First-principles data

| Crystal | Symmetry | System | Functional | Remark | Result |
|---|---|---|---|---|---|
| Cu2GeS2Se | Imm2 | +1% biaxial strain in the (001) plane | LDA | - | volume 19.0 Å³/atom |
| orthorhombic YGeNO2 | Imma | - | PBEsol | - | formation energy -1.94 eV/atom |
| cubic IrSrKH6 | F-43m | - | PBEsol | without LO-TO splitting | highest zone-center phonon 2010 cm-1 |
| half-Heusler SnCoTa | - | - | PET-OMAD-S (machine-learned potential) | - | longitudinal speed of sound in a polycrystal 4.839 km/s; transverse speed of sound in a polycrystal 2.608 km/s; elastic Debye temperature 337.1 K |
| trigonal SnTi2Ba3O9 | P-3m1 | - | LDA+U | doubtful | electron effective mass 1.32 m_e |
| hexagonal BiBa2Li2As | P-6m2 | - | SCAN+rVV10 | doubtful | electron effective mass 0.37 m_e |
| RhPtAs | F-43m | - | PBEsol+DMFT | - | largest lasting moment of a d shell in the paramagnet 0.097 μB; largest instantaneous moment of a d shell 1.187 μB; mass enhancement of the quasiparticles 1.079 |
| alpha-lead(II) oxide | - | -0.8% uniaxial strain along [100] | r2SCAN+rVV10 | without LO-TO splitting | highest zone-center phonon 422 cm-1 |
| monoclinic AsB3O6 | C2 | - | LDA | - | computed smallest direct gap 5.026 eV |
| AlBN2 | P-4m2 | at 2.5 GPa | PBEsol | without LO-TO splitting | highest zone-center phonon 947 cm-1 |
| hexagonal BiTiS2 | P-6m2 | +3.6% shear strain between [11-20] and [0001] | SCAN | - | density of states within about 0.2 eV of the Fermi level 0.275 states/eV per atom; spin polarisation near the Fermi level 8.80 %; largest spin moment on one atom 0.698 μB |
| wurtzite-stannite Cu2MgSiSe4 | - | -2.4% uniaxial strain along [010] | HISS+SOC | - | computed smallest direct gap 2.577 eV |